Calculated properties

BeBr4Cu2 in I-42m | LDA | hole effective mass (harmonic mean over directions) 1.171 m_0